{"formula": "BaB2O3F2", "sg": "#4", "xc": "r2SCAN", "K0 [GPa]": 93}
{"formula": "stannite-type ZnCu2GeS4", "xc": "DD-r2SCANH with spin-orbit coupling", "DD-r²SCANH Eg(min. direct) − Eg(fundamental) [eV]": 0.00}
{"formula": "MgB2O4FH", "sg": "#14", "xc": "HSE06+D3", "mean atomic volume [A^3/atom]": 8}
{"formula": "Fe2Mn3Se6", "sg": "#164", "xc": "r2SCAN", "heat of formation [eV atom⁻¹]": -0.7}
{"formula": "Mo(OH)3·H2O", "sg": "#1", "xc": "r2SCAN+U+rVV10", "theoretical density [g/cm3]": 3.42, "energy above the lowest-energy combination of other phases [meV atom⁻¹]": 18}
{"formula": "gamma-CsPbI3", "sg": "Pnma", "xc": "r2SCAN+rVV10", "theoretical VBM–CBM gap [eV]": 2.1}
{"formula": "FeMnO3", "sg": "#1", "xc": "r2SCAN", "energy above the lowest-energy combination of other phases [meV atom⁻¹]": 20, "crystal binding energy relative to isolated atoms [eV atom⁻¹]": 5.14, "DOS at EF [per eV per atom]": 0.10}
{"formula": "KH3CO", "sg": "#11", "xc": "r2SCAN", "mean atomic volume [A^3/atom]": 11}
{"formula": "Co3Ni2Pt", "sg": "C2/m", "case": "double counting: fixed, kelvin: 600", "xc": "PBEsol+DMFT at 600 K with a fixed double counting, paramagnetic", "band gap of the paramagnetic state from DMFT [eV]": 0.0, "DFT+DMFT mass enhancement factor": 2.3, "Sommerfeld coefficient γ per formula unit from DMFT [mJ/(mol K²)]": 101.3, "DMFT long-time local moment along one axis in the paramagnetic state, maximum over sites [Bohr magnetons]": 1.1, "max. local √⟨m_z²⟩ (DMFT) [Bohr magnetons]": 1.71}
{"formula": "TaTl3S4", "sg": "#173", "xc": "PBE", "magnetic moment per atom [μB per atom]": 0.0}
{"formula": "TaLiO2", "sg": "#160", "xc": "HSE06", "theoretical min. direct gap [eV]": 2.75}
{"formula": "Sn2ZnY", "sg": "#129", "xc": "r2SCAN", "magnetic moment per atom [μB per atom]": 0.0}